First-principles data

Formula, Space group, Case, Functional, Remark, Principal ⁶⁹Ga hyperfine value (smallest in size) [MHz], Principal ⁶⁹Ga hyperfine value (middle in size) [MHz], Principal ⁶⁹Ga hyperfine value (largest in size) [MHz]
beta-Ga2O3, No. 12, "(C_O + H_i) complex, charge 0, spin 1/2, on the O site with 3 Ga at a mean 1.91 Å, about Cs symmetry, nucleus: Ga with 5 O at 1.94 to 2.08 Å and 1 C at 2.09 Å, 2.09 Å from the atom with the most spin, mean of 2 alike", HSE06, this charge is never the stable one; the isotropic part lacks core polarization, 164, 165, 242
α-GaN, -, "F_i center, charge 0, spin 1/2, about Cs symmetry, nucleus: Ga with 4 N at 1.95 Å, 1.95 Å from the atom with the most spin, mean of 2 alike", HSE06, this charge is never the stable one; the isotropic part lacks core polarization, -68.3, -69.8, -74.3
InGaZnO4, No. 10, "(V_Ga + H_i) complex, Ga and Zn ordered in rows, charge -1, spin 1/2, about C1 symmetry, nucleus: Ga with 5 O at 1.89 to 2.15 Å, 3.86 Å from the atom with the most spin", HSE06, this charge is never the stable one; the isotropic part lacks core polarization, -9.80, -14.1, -14.6